First-principles data

1. the gas-phase ion-pair formation e⁻ + SiF2(NMe2) → SiF(NMe2)⁺ + F⁻ + e⁻: B2GP-PLYP-D3(BJ)//ωB97X-D3(BJ) (remark: not checked against measurements) thermochemical threshold energy at 0 K 9.89 eV
2. H-passivated Ge(100)-2×1 surface made up of H–Ge–Ge–H dimers, band of the bend of GeH bonded to three Ge (6 modes per cell) at the reacting site before the step Ge-H* + MoO2Cl2 → Ge-MoO2Cl* + HCl, in-plane cell area of 1.3 nm²: rev-vdW-DF2 (remark: not checked against measurements) infrared intensity (per cell, field normal to the surface) 0.6 km/mol
3. RP-type layered perovskite Ba3Sn2O7, fully relaxed, space group I4/mmm, axes of the ideal Ruddlesden-Popper cell with a ≤ b: r²SCAN+rVV10 (remark: this method missed its lab check) soft-mode frequency along a 131 cm-1, soft-mode frequency along b 131 cm-1, soft-mode frequency along c 150 cm-1, soft-mode share of the ionic permittivity along a 0.20, soft-mode share of the ionic permittivity along b 0.20, soft-mode share of the ionic permittivity along c 0.43
4. an isolated pair of neutral Tc and Cd atoms, lowest electronic state found, head-on collision, by centre-of-mass energy: scalar-relativistic ωB97M-V (remark: not checked against measurements) distance of closest approach (at 1000 eV) 0.698 Å, distance of closest approach (at 3000 eV) 0.4983 Å
5. the gas-phase reaction MoOBr2 → MoBr2 + O: a collision-limit estimate on ωB97M(2)//PBE0-D3(BJ) with Lindemann falloff (remark: not checked against measurements) log10 of an upper bound on the rate constant in s⁻¹ (300 °C, in 100 Pa of N2) -46.4
6. Σ3 (55-1)/(117)[1-10] asymmetric tilt grain boundary in rock-salt TiN: DFT-r2SCAN (remark: not checked against measurements; a lower structure may exist) grain boundary energy 1.981 J/m², excess volume per area 0.49 Å
7. amorphous-phase Ga2O3, Ga atom (bonded to 4 O; 3.91 Å from the defect) at interstitial H (charge -1; as H on metal; nearest metals Ga at 1.5 Å, Ga at 1.9 Å, Ga at 2.9 Å, Ga at 3.2 Å and Ga at 3.3 Å): LAK on r²SCAN geometries (remark: such values missed their lab check; a learned potential made the glass; usually not the lowest form at this charge; the sign means little, as η is near 1) quadrupole coupling C_Q of ⁷¹Ga -17.3 MHz
8. Cu(111) at a terrace loading of 1.1 F/nm², etch step *CuF + *F → CuF2(g) (the Cu is an adatom, and takes F from the terrace), surface area of 0.88 nm² per cell: rev-vdW-DF2//r²SCAN+rVV10 (remark: not checked against measurements; the open-shell product is less sure) reaction energy (to the separated products) 2.39 eV, desorption energy of the gaseous product 2.76 eV
9. gas-phase reaction BiH2(OiPr) → BiH2 + OiPr: PBE0-D3(BJ) Bi-O distance to the leaving ligand in the reactant 2.062 Å, total Wiberg-Mayer bond order to the leaving ligand 0.77, relaxed force constant of the bond that breaks 270 N/m, Bader charge on the leaving ligand in the reactant -0.59 e, electronic dissociation energy to unrelaxed fragments 248 kJ/mol
10. C–O bond scission in CO* to give C* + O* on the Mo(110) surface precovered with 7.1 CO/nm², in-plane cell area 1.12 nm²: rev-vdW-DF2 (remark: the barrier may be too high, as the path starts above the reactants' lowest state) C-O distance in the transition state (breaking bond) 1.76 Å, magnitude of the transition state's imaginary frequency (rigid slab) 506 cm-1, net Bader charge on the adsorbate in the transition state -1.75 e, zero-point correction to the forward barrier -0.04 eV
11. the gas-phase dissociative ionization e⁻ + Sc(MeCp) → Sc⁺ + MeCp + 2 e⁻: PBE0-D3(BJ)//ωB97X-D3(BJ) (remark: not checked against measurements) thermochemical threshold energy at 0 K 10.00 eV
12. intermetallic Os2Al3 in I4/mmm, no. 139: PBEsol + Boltzmann transport (remark: the same calculation in r2SCAN missed its lab check) electron mean free path at 295 K, as ρλ over the phonon-limited resistivity (along a) 11.3 nm, electron mean free path at 295 K, as ρλ over the phonon-limited resistivity (along c) 9.12 nm, current-weighted electron mean free path at 295 K (along a) 13.1 nm, current-weighted electron mean free path at 295 K (along c) 9.18 nm
13. barium palladium antimonide BaPd2Sb2 in I4/mmm, no. 139, at the r2SCAN equilibrium geometry: r²SCAN with spin–orbit coupling + Boltzmann transport with a constant mean free path (remark: the same calculation in r2SCAN missed its lab check; without dispersion, so weakly bound layers or chains may lie too far apart) apparent carrier density from the size of the mean Hall coefficient at 295 K 15.9 ×10²² cm⁻³, Hall mobility at 295 K per nm of mean free path 0.243 cm²/(V s)
14. α-GeTe in R3m, B on Ge's site, in the growth that favours it most, with chemical potentials relative to the elements of 0 eV for B and -0.08 eV for Ge: r²SCAN+rVV10 with HSE06 band edges (remark: not checked against measurements) formation energy with Fermi level at valence band top (charge +1) 1.88 eV, formation energy with Fermi level at valence band top (charge 0) 2.23 eV, formation energy with Fermi level at valence band top (charge -1) 2.89 eV, formation energy with Fermi level in mid gap 2.23 eV
15. GaAs (gallium arsenide) in F-43m, no. 216, As on Ga's site at the As core of the 90° Shockley partial, Burgers vector 1/6⟨112⟩, line along ⟨110⟩, glide plane (111), core structure: glide set, with the double-period reconstruction, one defect per 16.0 Å of line: HSE06 on r²SCAN geometries (remark: not checked against measurements; includes the potential of a charged line, which depends on the cell) transition level above the bulk valence band (0/-2, at the core) 0.62 eV
16. ferroelectric lithium niobate in R3c, no. 161, Ga_{Li}: DFT-r2SCAN Bader charge of the Ga atom (defect charge +2) 2.02 e
17. amorphous mixed oxide of indium, gallium and zinc in the atomic proportions 1:1:2, O atom (neighbours Ga at 1.83 Å (which has 4 O), Zn at 2.16 Å (5 O), Zn at 2.18 Å (5 O), In at 2.19 Å (5 O); 3.35 Å from the defect) at an O vacancy (charge +2; the missing O was bonded to 2 In and 2 Zn; nearest metals Zn at 1.7 Å, In at 2.6 Å, Ga at 3.0 Å, Zn at 3.1 Å and Zn at 3.2 Å), broadened by 1 eV, energy scale aligned to the experimental peak of ZnO: r²SCAN with half a core hole (remark: such values missed their lab check; a learned potential made the glass; includes a lasting rearrangement of the glass) onset of the O K-edge absorption (where the cross-section reaches 0.25 Mb) 531.58 eV, centroid of the O K-edge absorption (over 528 to 548 eV) 538.51 eV, peak energy of the O K-edge absorption (1st of 4 peaks) 534.5 eV, peak energy of the O K-edge absorption (2nd of 4 peaks) 537.1 eV, peak energy of the O K-edge absorption (3rd of 4 peaks) 542.3 eV, peak energy of the O K-edge absorption (4th of 4 peaks) 544.7 eV
18. the gas-phase protolysis WF6 + HCOOH → W(HCOO)F5 + HF: ωB97M-V//ωB97X-D3(BJ) (remark: this method missed its lab check on transition metals' reaction enthalpies) reaction enthalpy at 298 K 50.7 kJ/mol, Gibbs energy of reaction at 100 °C and 1 bar 49.6 kJ/mol, Gibbs energy of reaction at 200 °C and 1 bar 49.9 kJ/mol, Gibbs energy of reaction at 300 °C and 1 bar 50.1 kJ/mol, Gibbs energy of reaction at 400 °C and 1 bar 50.3 kJ/mol
19. hexagonal lanthanum oxide, v_{O}–H_{i} complex, ground-state configuration in each charge state: DFT-r2SCAN (remark: not checked against measurements) relaxation volume (charge -3, Fermi level at the valence band top) 10.1 Å³, relaxation volume (charge -3, Fermi level at the conduction band bottom) 9.3 Å³
20. clean W(110), MoCl5 adsorbed on a full inhibitor layer of dichlorodimethylsilane (bound by SiMe2Cl2 → SiC2H6* + 2 Cl*; 2.0 per nm²), less one molecule per cell,, A = 1.48 nm² per cell: transition-state theory on rev-vdW-DF2//r²SCAN+rVV10 (remark: not checked against measurements; the inhibitors move aside, over an unknown barrier; with estimated vibrations) Arrhenius activation energy of molecular desorption (400 °C) 6.03 eV, log10 of the rate constant of molecular desorption in s⁻¹ (250 °C) -39.4, log10 of the rate constant of molecular desorption in s⁻¹ (400 °C) -26.5, log10 of the rate constant of molecular desorption in s⁻¹ (550 °C) -18.2
21. Sn_Ir in IrAl(110) (Al/Ir-terminated, site depth 0.3 Å): rev-vdW-DF2 height of Sn above the clean surface's top atoms 0.53 Å, displacement of Sn from the lattice site 0.78 Å, distance from Sn to the nearest Ir 2.68 Å, distance from Sn to the nearest Al 2.97 Å, Bader charge of Sn 0.28 e, largest displacement of a host atom 0.43 Å
22. Si-O bond breaking by H2SO4 in the water-solvated Si(CH3)3-OSiH3 cluster model of a low-permittivity organosilicate, 3 extra explicit H2O, [preassociated etchant] = 1 M, direct route, no adduct: PBE0-D3(BJ)/SMD//B3LYP-D4 (remark: this method missed its lab check) Gibbs energy of the reactant complex relative to the separated reactants (25 °C) 20.2 kJ/mol, Gibbs energy of the transition state relative to the separated reactants (Si-O forms, Si-O breaks and 2 H transfers, 25 °C) 98.7 kJ/mol, Gibbs energy of the product complex relative to the separated reactants (25 °C) 22.1 kJ/mol
23. 1T-hafnium disulfide in P-3m1, no. 164, O_{S}: DFT-HSE06 only stable charge 0.00 e
24. reduced-density amorphous InGaZnO4 (ρ = 4.75 g cm⁻³), O atom (bonded to 2 Ga and 1 Zn; 3.29 Å from the defect) at an O vacancy holding two H (charge +2; as one H on metal and a hydroxyl; the missing O was bonded to 1 Ga and 2 Zn; nearest metals Ga at 1.8 Å, Zn at 2.5 Å, Zn at 2.8 Å, In at 3.1 Å and Ga at 3.7 Å): LAK on r²SCAN geometries (remark: such values missed their lab check; a learned potential made the glass) quadrupole coupling C_Q of ¹⁷O 3.88 MHz
25. wurtzite GaN with Zn on 16.7% of the cation sites and Si on 16.7% of the cation sites, stress-free, one quasi-random Ga32Zn8Si8N48 cell: r²SCAN+rVV10 effective coordination number of N 3.7, mean bond length of N 1.901 Å
26. interstitial H in amorphous In-Zn oxide (In:Zn = 1:5), mean over samples: DD-PBE0 (remark: a learned potential made the glass; not checked against measurements) transition level below conduction band (+1/-1, between each charge's most stable site, counting only the hydride at -1) -0.60 eV
27. half-Heusler MgPtSb in F-43m, no. 216: DFT-PBEsol (remark: not checked against measurements) squared Drude plasma energy 37.7 eV²
28. amorphous In-Ga-Zn oxide (In:Ga:Zn = 5:1:6), Ga atom (bonded to 4 O; 2.67 Å from the defect) at an O vacancy (charge +2; the missing O was bonded to 1 In, 1 Ga and 1 Zn; nearest metals Zn at 2.4 Å, Ga at 2.7 Å, In at 2.8 Å, Zn at 3.2 Å and Zn at 3.3 Å): DFT-r2SCAN (remark: such values missed their lab check; a learned potential made the glass) quadrupole coupling C_Q of ⁷¹Ga 32.2 MHz, field-gradient asymmetry η 0.41
29. wurtzite GaN with 16.7% Gd on the cation sublattice, (0001) film, +1% biaxial strain, one Ga40Gd8N48 SQS, single-domain: DFT-PBEsol (remark: not checked against measurements) piezoelectric constant e33 1.42 C/m², piezoelectric constant e31 -0.48 C/m², piezoelectric constant e15 -0.27 C/m², piezoelectric constant e31,f of a clamped film -1.05 C/m²
30. N on O's site in amorphous In-Zn oxide (In:Zn = 1:2), at an O site originally bonded to Zn at 2.00 Å, In at 2.08 Å, Zn at 2.09 Å, In at 2.09 Å: DFT-HSE06 (remark: a learned potential made the glass; not checked against measurements, and a related check on crystals missed; the RPA puts such levels lower in energy; one site in one model; may include the glass's own relaxation) transition level below conduction band (+1/-1) 0.34 eV
31. HfZrO4 (HZO) in Pc, no. 7, H_{i}–H_{i} complex, polar orthorhombic phase, Hf and Zr in alternate (001) planes, charge -1, spin 1/2, about C1 symmetry, nucleus: Zr with 1 H at 2.10 Å and 7 O at 2.10 to 2.37 Å, with the most spin: DFT-HSE06 (remark: hardly checked against measurements for such a metal; this charge is never the stable one; much of the isotropic part may be the PAW potential's error; the isotropic part is numerically unsure by about 3 MHz; the orbital term is left out, and may be large; the isotropic part lacks core polarization) principal ⁹¹Zr hyperfine value (smallest in size) 11.7 MHz, principal ⁹¹Zr hyperfine value (middle in size) 34.8 MHz, principal ⁹¹Zr hyperfine value (largest in size) 39.0 MHz
32. 4H-SiC in P63mc, Sb on C's site, 4H polytype, hexagonal (h) C site, charge +1: DFT-HSE06 (remark: from a small supercell, whose images affect the defect strongly) distance from Sb to Si (the 3 nearest Si) 2.28 Å, stretching force constant between Sb and Si (the 3 nearest Si) 19.7 eV/Å², distance from Sb to Si (the 4th nearest Si) 2.30 Å, stretching force constant between Sb and Si (the 4th nearest Si) 17.9 eV/Å²